Computed values

transition-state theory on r²SCAN+rVV10 run on bare Mo(110), reaction GaMe3 → GaMe2* + Me* (GaMe3 = trimethylgallium) at a full inhibitor layer of butanethiol (bound by BuSH → C4H9S* + ½ H2; 5.9 per nm²), less one molecule per cell,, 1.54 nm² cell, gas at 10 Pa (remark: not checked against measurements; from a constrained structure, not a true saddle; the top may be a constrained point on the way into the layer; with estimated vibrations) finished: activation energy of the reaction from the adsorbed state, from the local Arrhenius slope at 250 °C = 0.75 eV, log10 A (s⁻¹), reaction from the adsorbed state, 250 °C = 12.1, base-10 logarithm of the unimolecular rate constant from the adsorbed state in s⁻¹ at 250 °C = 4.9, log10 of the backward rate constant (s⁻¹) at 250 °C = 2.9, log10 of the forward rate per site in s⁻¹ at 250 °C, ignoring the reverse reaction = -4.4
DFT (r2SCAN) run on low quartz (SiO2), Nb(Si) center, ground-state configuration in each charge state (remark: not checked against measurements) finished: relaxation volume ΔV_rel of the 0 charge state = 15.9 Å^3
r²SCAN on r²SCAN+rVV10 geometries run on La in place of Hf at the head-to-tail 90° domain wall on (011) in polar orthorhombic (Pca21) HfO2, a twin that exchanges b and c, by the operation (a,c,b), charge -1, defect at (0.5, 0.5, 0) of the non-polar parent's cell, one defect per 74 Å² of wall (remark: not checked against measurements; the two domains differ here, though by symmetry they shouldn't; the periodic cell distorts the wall's potential step; the wall slides freely from some places; uncorrected for its images' field, which can attract the wall) finished: defect–domain-wall binding energy (positive = attractive) = 0.391 eV
G₀W₀@r²SCAN + r²SCAN+rVV10 relaxation energies run on 2H-WS2, H(S) center (remark: not converged with the cell's size; not checked against measurements) finished: E(+/0) - E_VBM = 0.30 eV, acceptor ionization energy (0/-) = 1.05 eV
r²SCAN+rVV10 + harmonic transition-state theory on rescaled rev-vdW-DF2 geometries and vibrations run on outward diffusion of C at the Ir(100) surface, 1.7 C atoms/nm², from its most stable site 2.15 to 4.3 Å deep to that up to 2.15 Å deep (remark: the real surface reconstructs, unlike this one) finished: log₁₀(k/s⁻¹) at 200 °C = -7.0, log₁₀(k/s⁻¹) at 300 °C = -3.5, log₁₀(k/s⁻¹) at 400 °C = -1.1
r²SCAN with HSE06 band edges run on ZnO, Cu(i) center, atoms exchanged with reservoirs of the pure elements (remark: a lower state may be missing; not checked against measurements) finished: ΔHf (EF = E_VBM + Eg/2) = 1.78 eV, equilibrium charge state for a mid-gap Fermi level = 1 e
LAK ΔSCF on r²SCAN geometries run on indium zinc oxide (amorphous, 1 In per 3 Zn), Zn atom (neighbours O at 1.87, 1.97, 2.07 and 2.20 Å; nearest metal Zn at 2.70 Å; 2.6 Å from the defect) at an O vacancy (charge +2; the missing O was bonded to 1 In and 3 Zn; nearest metals Zn at 1.7 Å, In at 2.0 Å, Zn at 2.6 Å, Zn at 3.1 Å and Zn at 3.2 Å) (remark: not checked against measurements; a learned potential made the glass; without the cell's charged background, about 0.2 eV higher per unit of positive charge) finished: EB(Zn 2p) − ⟨EB(Zn 2p, defect-free film)⟩ = 0.54 eV
transition-state theory with Eckart tunneling on PW6B95-D3(BJ)//ωB97X-D3(BJ) run on reaction of SiCl4 with Si2H6 to form SiH3SiCl3 and SiH3Cl in the gas phase (remark: not checked against measurements) finished: log10 k_HPL at 100 °C (k in cm³/molecule/s) = -48.1, log10 k_HPL at 200 °C (k in cm³/molecule/s) = -40.9, log10 k_HPL at 300 °C (k in cm³/molecule/s) = -36.2, log10 k_HPL at 400 °C (k in cm³/molecule/s) = -32.8
r²SCAN-D4/SMD//B3LYP-D4 run on the aqueous cleavage of the Si-H bond of Si(OH)2F-H by HF, 3 further explicit waters, etchant at 1 mol/L, an alternative to the lowest path found, associative path (remark: this method missed its lab check) finished: effective activation Gibbs energy at 25 °C (maximum rise above the lowest preceding minimum, reactants included) = 52.1 kJ/mol
DFT (r2SCAN) run on GaAs, Mo(Ga) center, +1 charge state with 2 unpaired e⁻ finished: Mo off-site displacement Δr = 0.00 Å
DFT (r2SCAN) run on interstitial H in loosely packed, low-density amorphous InGaZnO4 (5.53 g/cm³), 168-atom supercell, sample 2 (remark: a learned potential made the glass; not checked against measurements; the RPA puts such levels lower in energy; the trap may ionise in a larger cell) finished: thermodynamic (+1/-1) level measured downwards from the conduction band minimum, with the site optimized separately for each charge state = -0.78 eV
scalar-relativistic MP2 run on neutral Al atom interacting with a neutral Pb atom in vacuum, CM-frame energies, classical scattering off the repulsive wall of the lowest electronic state found (remark: not checked against measurements) finished: momentum-transfer cross section at 100 eV = 4.20 Å², momentum-transfer cross section at 300 eV = 2.58 Å²